Simulation summary

HfTiCoIr [F-43m]; r2SCAN; magnetic moment: 0.44 μB/atom